Relaxed structures from a DFT study of Al on Si's site at the Si core of the 30° Shockley partial in SiC (F-43m)

They can include metastable forms and reference structures, such as a clean host or a free molecule. Learned potentials proposed many of the starting structures, and made any amorphous part.

The defect in the dipole's cell (AlC288Si287, net moment 1 μB), relaxed in r2SCAN:
576
Lattice="16.4965 -15.1155 0.7512 15.6266 15.1155 -0.6638 0 0 12.3218" pbc="T T T"
C 9.608 7.23 -0.276
Si 20.339 5.349 -0.163
C 20.322 7.226 -0.171
Si 11.407 7.853 -0.19
Si 22.091 7.861 -0.227
C 11.428 9.739 -0.168
C 16.853 2.196 -0.052
Si 13.273 2.825 -0.091
Si 18.615 2.831 -0.074
C 13.224 4.709 -0.143
C 18.572 4.714 -0.121
Si 15.003 5.337 -0.121
C 14.988 7.223 -0.133
Si 16.766 7.851 -0.128
C 16.773 9.736 -0.105
Si 13.221 10.371 -0.109
Si 18.548 10.362 -0.123
C 18.571 12.247 -0.072
Si 11.668 0.301 0.041
Si 16.935 0.31 0.034
C 13.285 12.264 -0.034
Si 15.071 12.896 -0.017
C 9.975 -0.362 0.115
Si 9.988 -2.251 0.229
Si 20.624 -2.193 0.184
C 22.519 -5.333 0.315
C 24.323 -2.76 0.325
Si 8.252 -4.814 0.366
Si 24.318 -4.681 0.379
C 8.273 -2.994 0.36
C 6.463 -5.392 0.453
Si 4.706 -2.234 0.547
Si 26.171 -2.184 0.643
C 4.735 -0.338 0.657
Si 3.048 0.318 0.742
C 31.681 -0.321 0.84
C 26.303 -0.279 0.947
Si 29.925 0.318 0.89
C 3.237 2.21 0.912
Si 5.058 2.821 0.973
Si 26.525 2.905 1.14
C 5.098 4.714 1.057
C 26.543 4.773 1.172
Si 6.905 5.32 1.188
Si 8.71 7.874 1.237
C 7.369 -0.502 1.259
C 8.785 2.145 1.317
C 24.752 2.351 1.26
C 10.525 4.701 1.327
Si 22.992 5.392 1.293
C 22.983 7.257 1.297
Si 10.566 2.81 1.384
Si 21.267 2.849 1.411
C 15.904 4.709 1.428
C 21.235 4.73 1.37
Si 12.315 5.332 1.381
Si 17.677 5.34 1.419
C 12.307 7.22 1.364
C 17.659 7.222 1.408
Si 14.093 7.85 1.404
Si 19.432 7.851 1.38
C 14.11 9.74 1.43
C 19.432 9.731 1.399
Si 15.894 10.369 1.446
C 23.089 -0.308 1.503
C 14.181 2.193 1.474
C 19.514 2.205 1.472
Si 15.951 2.825 1.476
C 15.941 12.259 1.509
Si 17.723 12.894 1.496
C 12.525 -0.325 1.62
C 17.844 -0.318 1.589
Si 9.001 0.27 1.571
Si 14.28 0.309 1.584
Si 19.597 0.32 1.56
Si 24.73 0.529 1.589
C 14.401 -12.9 1.691
Si 16.186 -12.272 1.67
C 16.231 -10.381 1.73
Si 18.018 -9.755 1.741
Si 16.219 -4.719 1.739
C 16.17 -2.834 1.69
Si 12.608 -2.209 1.707
Si 17.939 -2.204 1.687
Si 12.691 -9.733 1.78
C 12.69 -7.854 1.797
C 18.031 -7.864 1.764
Si 14.465 -7.23 1.765
Si 19.82 -7.239 1.799
C 14.445 -5.346 1.753
C 19.81 -5.347 1.78
Si 10.887 -4.733 1.816
Si 21.599 -4.713 1.826
C 10.854 -2.852 1.781
C 21.556 -2.822 1.763
Si 7.359 -2.303 1.84
Si 23.338 -2.164 1.78
C 23.416 -7.885 1.917
Si 9.135 -7.245 1.898
C 9.124 -5.378 1.909
C 25.221 -5.329 1.96
Si 5.576 -4.763 2.009
C 5.591 -2.892 2.036
Si 27.03 -4.726 2.106
Si 5.797 0.274 2.114
C 27.068 -2.831 2.194
Si 28.888 -2.219 2.259
C 2.19 -0.326 2.275
Si 0.442 0.315 2.324
C 29.031 -0.321 2.412
Si 27.3 0.326 2.497
C 5.989 2.154 2.504
C 27.379 2.229 2.645
Si 25.661 5.391 2.734
Si 7.816 2.745 2.779
Si 23.89 2.95 2.831
C 7.813 4.664 2.765
C 23.877 4.801 2.819
Si 9.607 5.321 2.84
C 9.609 7.227 2.805
C 22.165 2.225 2.949
C 13.221 4.703 2.938
Si 20.341 5.351 2.917
C 14.989 7.221 2.947
C 20.324 7.231 2.91
Si 11.406 7.852 2.888
Si 22.094 7.869 2.854
C 11.424 9.747 2.907
C 11.483 2.183 2.967
C 16.857 2.197 3.029
Si 13.266 2.818 2.992
Si 18.618 2.832 3.006
C 18.575 4.715 2.959
Si 15.002 5.335 2.96
Si 16.769 7.851 2.953
C 16.78 9.739 2.975
Si 13.219 10.369 2.971
Si 18.559 10.367 2.957
C 13.265 12.262 3.043
C 18.605 12.258 3.007
C 15.193 -0.321 3.131
C 20.489 -0.31 3.127
Si 11.585 0.302 3.134
Si 16.946 0.312 3.115
Si 22.225 0.332 3.053
Si 15.062 12.895 3.062
C 17.06 -12.904 3.199
Si 18.857 -12.275 3.211
C 13.51 -2.84 3.246
C 18.853 -2.832 3.25
Si 15.27 -2.206 3.217
C 9.791 -0.343 3.216
Si 13.532 -12.264 3.251
C 13.567 -10.374 3.303
C 18.905 -10.384 3.282
Si 20.702 -9.763 3.338
Si 15.348 -9.748 3.28
C 15.354 -7.86 3.301
Si 11.802 -7.233 3.35
Si 17.136 -7.234 3.301
C 11.785 -5.356 3.341
C 17.119 -5.346 3.287
Si 13.551 -4.722 3.294
Si 18.901 -4.72 3.303
Si 9.944 -2.218 3.314
Si 20.63 -2.198 3.265
C 10.031 -7.863 3.411
C 20.721 -7.865 3.354
Si 22.517 -7.239 3.429
C 22.522 -5.33 3.395
C 24.33 -2.748 3.407
C 6.456 -5.374 3.535
Si 8.217 -4.734 3.453
Si 24.32 -4.679 3.462
C 8.179 -2.817 3.452
Si 4.769 -2.243 3.623
Si 26.183 -2.191 3.723
C 4.948 -0.35 3.714
Si 3.146 0.303 3.805
C 31.657 -0.323 3.927
C 26.421 -0.316 4.04
Si 29.911 0.316 3.982
Si 24.778 0.526 3.966
C 3.261 2.198 3.986
Si 5.073 2.81 4.046
C 5.104 4.708 4.13
Si 26.542 2.905 4.221
C 24.784 2.342 4.348
C 26.551 4.773 4.251
Si 6.906 5.318 4.265
Si 8.709 7.872 4.318
C 8.751 2.126 4.416
C 10.518 4.691 4.41
Si 22.992 5.391 4.377
C 12.305 7.215 4.44
C 22.983 7.256 4.378
Si 10.552 2.796 4.471
Si 21.267 2.849 4.49
C 15.904 4.709 4.508
C 21.235 4.73 4.45
Si 12.311 5.326 4.46
Si 17.676 5.339 4.499
C 17.658 7.222 4.489
Si 14.092 7.848 4.483
Si 19.431 7.85 4.462
C 14.11 9.737 4.507
C 19.429 9.728 4.484
Si 15.894 10.368 4.524
C 23.203 -0.273 4.615
Si 14.284 0.309 4.647
Si 19.595 0.32 4.649
C 14.183 2.194 4.552
C 19.515 2.205 4.552
Si 15.952 2.825 4.555
C 15.942 12.258 4.58
Si 17.725 12.894 4.566
C 12.533 -0.328 4.668
C 17.843 -0.318 4.675
C 14.396 -12.901 4.772
Si 16.182 -12.27 4.751
C 16.229 -10.38 4.811
Si 18.017 -9.751 4.822
C 18.031 -7.861 4.845
Si 14.466 -7.229 4.847
C 14.445 -5.346 4.835
Si 16.219 -4.719 4.82
C 10.855 -2.857 4.836
C 16.17 -2.834 4.771
C 21.572 -2.81 4.842
Si 12.609 -2.212 4.774
Si 17.938 -2.205 4.767
Si 8.928 0.262 4.823
Si 12.696 -9.732 4.861
C 12.692 -7.853 4.88
Si 19.821 -7.236 4.88
C 19.814 -5.342 4.861
Si 10.888 -4.736 4.883
Si 21.604 -4.707 4.908
Si 23.367 -2.15 4.876
C 23.416 -7.887 4.996
Si 9.135 -7.246 4.958
C 9.125 -5.381 4.955
C 25.219 -5.332 5.04
Si 5.573 -4.768 5.102
Si 7.336 -2.296 5.103
Si 27.029 -4.733 5.19
C 5.578 -2.901 5.15
C 27.062 -2.838 5.261
Si 28.881 -2.218 5.347
C 2.202 -0.324 5.321
Si 0.45 0.314 5.382
Si 5.72 0.291 5.367
C 29.012 -0.318 5.513
Si 27.267 0.336 5.59
C 5.956 2.177 5.602
C 7.34 -0.49 5.682
C 27.383 2.23 5.729
C 7.807 4.671 5.847
Si 25.659 5.393 5.811
Si 7.797 2.76 5.87
Si 23.897 2.91 5.896
C 23.883 4.777 5.897
Si 9.604 5.322 5.921
C 9.608 7.226 5.885
Si 22.091 7.861 5.935
C 11.5 2.185 6.045
C 22.165 2.229 6.027
C 13.223 4.709 6.019
C 18.572 4.713 6.04
Si 15.003 5.337 6.04
Si 20.338 5.349 5.997
C 14.987 7.223 6.028
C 20.322 7.226 5.99
Si 11.407 7.848 5.966
Si 16.766 7.851 6.033
C 11.429 9.731 5.98
Si 13.22 10.368 6.049
Si 18.548 10.362 6.038
Si 22.265 0.351 6.118
C 16.854 2.196 6.109
Si 13.272 2.825 6.071
Si 18.616 2.831 6.085
C 16.773 9.736 6.057
C 18.571 12.247 6.089
C 13.282 12.26 6.115
Si 15.071 12.894 6.139
C 15.176 -0.32 6.213
C 20.517 -0.306 6.199
Si 11.667 0.301 6.202
Si 16.937 0.311 6.196
C 17.064 -12.905 6.273
Si 13.534 -12.265 6.334
Si 18.861 -12.277 6.286
C 13.5 -2.835 6.327
C 18.853 -2.83 6.325
Si 15.264 -2.205 6.298
Si 20.629 -2.196 6.34
C 9.974 -0.362 6.276
C 13.568 -10.375 6.384
C 18.906 -10.385 6.357
Si 20.704 -9.768 6.414
Si 15.348 -9.749 6.362
C 15.355 -7.861 6.382
C 20.721 -7.87 6.433
Si 11.798 -7.229 6.43
Si 17.136 -7.234 6.382
C 11.776 -5.349 6.422
C 17.12 -5.346 6.367
Si 13.546 -4.719 6.374
Si 18.901 -4.719 6.383
Si 9.988 -2.251 6.39
C 10.023 -7.851 6.49
Si 22.516 -7.243 6.51
C 22.517 -5.335 6.476
Si 8.252 -4.814 6.527
Si 24.316 -4.686 6.546
C 8.273 -2.994 6.521
C 24.318 -2.761 6.492
C 6.463 -5.392 6.615
Si 4.706 -2.234 6.709
Si 26.167 -2.205 6.806
C 4.735 -0.338 6.819
Si 3.048 0.318 6.904
C 31.682 -0.323 7.004
C 26.314 -0.295 7.096
Si 29.927 0.314 7.058
C 3.237 2.209 7.074
Si 5.058 2.82 7.134
C 5.097 4.712 7.218
Si 26.542 2.904 7.294
C 26.545 4.77 7.328
Si 6.904 5.319 7.349
C 7.369 -0.502 7.42
C 24.765 2.333 7.431
Si 8.708 7.875 7.399
C 8.785 2.145 7.478
Si 10.565 2.81 7.545
C 10.525 4.701 7.489
C 21.235 4.73 7.529
Si 12.313 5.335 7.542
Si 22.993 5.389 7.45
C 12.305 7.223 7.524
C 22.984 7.255 7.458
Si 19.431 7.851 7.541
Si 24.758 0.516 7.624
C 14.181 2.194 7.635
C 19.515 2.204 7.631
Si 15.95 2.826 7.636
Si 21.265 2.851 7.568
C 15.903 4.71 7.589
Si 17.676 5.34 7.579
C 17.658 7.223 7.569
Si 14.091 7.852 7.565
C 14.107 9.741 7.591
C 19.431 9.731 7.56
Si 15.891 10.369 7.607
C 17.848 -0.318 7.749
C 23.127 -0.305 7.702
Si 9.001 0.27 7.732
Si 14.28 0.31 7.745
Si 19.603 0.32 7.721
C 15.936 12.259 7.668
Si 17.72 12.893 7.657
Si 16.188 -12.273 7.831
C 16.171 -2.834 7.849
Si 17.941 -2.205 7.845
C 12.525 -0.325 7.781
C 14.404 -12.902 7.852
C 16.231 -10.382 7.891
Si 18.018 -9.756 7.903
Si 12.694 -9.733 7.939
C 18.03 -7.865 7.925
Si 14.465 -7.23 7.926
C 14.445 -5.346 7.913
C 19.806 -5.349 7.94
Si 16.219 -4.719 7.899
C 10.855 -2.852 7.942
C 21.541 -2.822 7.913
Si 12.609 -2.209 7.867
C 12.69 -7.854 7.957
Si 19.818 -7.241 7.96
Si 10.887 -4.733 7.977
Si 21.593 -4.717 7.988
Si 7.359 -2.303 8.002
Si 23.329 -2.193 7.962
C 23.414 -7.888 8.078
Si 9.135 -7.245 8.058
C 9.124 -5.379 8.07
C 25.218 -5.334 8.119
Si 5.575 -4.763 8.17
C 5.59 -2.892 8.198
Si 27.034 -4.724 8.256
C 27.1 -2.867 8.274
Si 5.797 0.274 8.275
Si 28.868 -2.232 8.411
C 2.189 -0.327 8.437
Si 0.441 0.313 8.487
C 29.018 -0.324 8.572
Si 27.296 0.343 8.672
C 5.989 2.153 8.665
C 27.388 2.243 8.8
Si 7.816 2.746 8.941
C 7.813 4.664 8.926
Si 25.663 5.389 8.892
Si 23.878 2.946 8.99
C 23.879 4.795 8.977
Si 9.607 5.323 9.001
C 9.608 7.229 8.966
Si 22.093 7.869 9.014
C 11.483 2.183 9.128
C 22.157 2.23 9.109
C 13.22 4.706 9.1
C 18.574 4.715 9.119
Si 15.001 5.336 9.121
Si 20.34 5.352 9.077
C 14.988 7.223 9.109
C 20.323 7.231 9.07
Si 11.403 7.86 9.051
Si 16.768 7.852 9.114
C 16.778 9.74 9.136
C 11.421 9.753 9.07
Si 13.213 10.374 9.133
Si 18.558 10.367 9.118
Si 22.223 0.345 9.223
C 16.856 2.197 9.188
Si 13.266 2.819 9.153
Si 18.616 2.832 9.165
C 13.258 12.265 9.203
C 18.602 12.258 9.168
Si 15.052 12.895 9.222
C 15.192 -0.321 9.29
C 20.494 -0.311 9.289
Si 11.584 0.303 9.295
Si 16.945 0.311 9.274
C 17.059 -12.905 9.361
Si 13.538 -12.258 9.411
Si 18.856 -12.277 9.373
C 18.903 -10.386 9.444
Si 15.349 -9.747 9.441
C 17.118 -5.347 9.448
C 13.51 -2.84 9.406
C 18.85 -2.833 9.41
Si 15.271 -2.206 9.378
Si 20.625 -2.201 9.426
C 9.791 -0.343 9.377
C 13.569 -10.37 9.464
Si 20.7 -9.766 9.499
C 15.354 -7.859 9.462
C 20.716 -7.872 9.515
Si 11.802 -7.233 9.51
Si 17.135 -7.234 9.462
C 11.785 -5.357 9.502
Si 13.552 -4.722 9.454
Si 18.899 -4.721 9.464
C 24.228 -2.786 9.538
Si 9.944 -2.218 9.475
C 10.031 -7.865 9.57
Si 22.51 -7.245 9.59
C 22.507 -5.346 9.556
Si 8.217 -4.734 9.614
Si 24.299 -4.676 9.615
C 8.18 -2.817 9.613
C 6.456 -5.374 9.695
Si 4.768 -2.243 9.784
Al 26.15 -2.203 9.879
C 4.947 -0.35 9.875
Si 3.146 0.303 9.967
C 31.651 -0.323 10.088
Si 29.902 0.315 10.144
C 3.261 2.197 10.147
C 26.389 -0.229 10.194
Si 5.073 2.81 10.208
Si 24.763 0.537 10.277
C 5.104 4.708 10.291
Si 26.544 2.906 10.38
C 26.548 4.773 10.412
Si 6.907 5.32 10.426
C 24.768 2.348 10.508
Si 22.99 5.393 10.537
C 22.983 7.257 10.536
Si 8.71 7.881 10.477
C 8.751 2.127 10.577
Si 10.552 2.797 10.632
C 10.518 4.692 10.571
C 21.233 4.731 10.61
Si 12.31 5.33 10.622
C 12.303 7.221 10.604
C 17.658 7.222 10.649
Si 19.43 7.85 10.622
Si 14.091 7.851 10.645
C 19.429 9.728 10.644
C 14.183 2.194 10.712
C 19.51 2.205 10.711
Si 15.952 2.825 10.715
Si 21.26 2.852 10.654
C 15.904 4.709 10.669
Si 17.676 5.34 10.659
C 14.107 9.74 10.669
Si 15.892 10.369 10.685
C 15.937 12.26 10.742
Si 17.722 12.895 10.727
C 12.532 -0.328 10.828
C 17.838 -0.319 10.832
C 23.188 -0.274 10.783
Si 14.284 0.309 10.807
Si 19.588 0.32 10.809
C 14.394 -12.9 10.934
Si 16.18 -12.271 10.913
C 16.169 -2.834 10.933
Si 12.609 -2.212 10.934
Si 17.937 -2.205 10.929
C 16.228 -10.38 10.972
Si 18.016 -9.752 10.983
Si 12.695 -9.731 11.022
C 12.69 -7.852 11.041
C 18.029 -7.862 11.006
Si 14.465 -7.229 11.008
Si 19.819 -7.237 11.041
C 14.444 -5.346 10.996
C 19.809 -5.344 11.022
Si 10.888 -4.736 11.044
Si 16.218 -4.72 10.981
C 10.855 -2.857 10.996
C 21.554 -2.811 11.012
Si 23.35 -2.168 11.021
Si 8.928 0.263 10.984
Si 9.135 -7.247 11.119
C 9.125 -5.382 11.115
Si 21.599 -4.71 11.068
C 23.416 -7.886 11.156
C 25.219 -5.323 11.198
Si 5.572 -4.768 11.262
C 5.578 -2.901 11.31
Si 7.336 -2.296 11.263
Si 27.031 -4.707 11.359
C 27.106 -2.844 11.5
Si 28.871 -2.221 11.519
C 2.201 -0.324 11.481
Si 0.448 0.314 11.541
Si 5.721 0.291 11.528
C 28.994 -0.312 11.672
C 7.34 -0.489 11.843
Si 27.248 0.365 11.762
C 5.956 2.178 11.764
C 27.379 2.251 11.899
Si 7.797 2.76 12.032
C 7.808 4.672 12.008
Si 25.656 5.393 11.975
Si 23.881 2.92 12.07
C 23.878 4.785 12.056
Si 9.605 5.324 12.081
C 11.5 2.185 12.206
C 22.154 2.228 12.186
Si 22.243 0.345 12.288
C 17.063 -12.904 12.434
Si 18.86 -12.276 12.447
C 15.175 -0.32 12.373
C 20.497 -0.305 12.353
Si 13.531 -12.258 12.497
C 13.569 -10.37 12.546
C 18.907 -10.385 12.518
Si 15.348 -9.747 12.523
C 15.355 -7.859 12.543
Si 17.136 -7.234 12.543
C 17.119 -5.347 12.529
Si 13.546 -4.719 12.536
Si 18.9 -4.719 12.545
C 13.5 -2.836 12.488
C 18.85 -2.831 12.492
Si 15.264 -2.205 12.459
Si 20.704 -9.767 12.575
C 20.721 -7.869 12.594
Si 11.798 -7.229 12.592
C 11.776 -5.349 12.583
C 10.022 -7.851 12.652
Si 22.517 -7.241 12.669
